Simulation summary

Mg2Si (space group Fm-3m) by vdW-DF-C09 -> lowest optical phonon at the zone centre (negative if imaginary) 284.5 cm⁻¹
monoclinic HfTi4S10 (space group C2/m) by GW (G0W0@r2SCAN) -> theoretical smallest direct gap 1.098 eV
orthorhombic Si2Ge3C (space group Imm2), -0.5% biaxial strain in the (001) plane by GFN1-xTB (tight binding) -> lowest optical phonon at the zone centre (negative if imaginary) 72.44 cm⁻¹
tetragonal YZr2Cu (space group P4mm) by LDA -> formation energy -0.07 eV per atom